[rev-vdW-DF2] the reaction H2O2* + Cl* → OOH* + HCl* on Rh(111) precovered with 6.0 Cl per nm², 1.01 nm² cell (remark: not checked against measurements; an adsorbed state may be short-lived): reaction energy E_rxn, non-interacting separate adsorbates = 0.96 eV